Simulation summary

Within HSE06 hybrid DFT, cubic V-Rh compound VRh₇ (Fm-3m, #225) is found to have a density of states within about 0.2 eV of the Fermi level of 0.812 states/eV per atom.

Within DFT (PBEsol), orthorhombic Mo-Pt compound MoPt₂ (Immm, #71) (+1.6% biaxial strain in the (100) plane, other dimensions held) is found to have a density of states within about 0.2 eV of the Fermi level of 0.639 states/eV per atom, a mean Fermi velocity of 5.127 10⁵ m/s, an energy relative to the unstrained cell of 16.55 meV/atom and a mean in-plane stress, positive in tension of 10.62 GPa.

Sr2Ag (Pnnm) was studied in vdW-DF-C09, where its density of states within about 0.2 eV of the Fermi level equals 0.600 states/eV per atom.

orthorhombic TaGeSi (F222, #22) was studied in HSE06 hybrid DFT, where its density of states within about 0.2 eV of the Fermi level equals 0.204 states/eV per atom.